Simulation summary

When an O atom (in C6H20GeHfN3O3; bonded to Ge and Hf; accepting an H bond from O) of the adsorbed product of the step Ge-O-H* + Hf(NMe2)4 → Ge-O-Hf(NMe2)3* + HNMe2 (earlier: GeCl4 binds at O-H and loses Cl as HCl, then H2O replaces the grafted group's Cl with OH, releasing HCl (three times)) on α-cristobalite SiO<sub>2</sub>(101) surface with 4.9 single silanol groups per nm² (at a coverage of 0.61/nm²) is calculated with HSE06 ΔSCF on r2SCAN+rVV10 geometries (remark: its lab check passed, but had no case like this; the product may have lower forms), the BE(O 1s) relative to E<sub>vac</sub> of the surface prior to adsorption (single-line experimental calibration) is 536.31 eV and the O 1s binding energy shift relative to the substrate peak is -1.64 eV.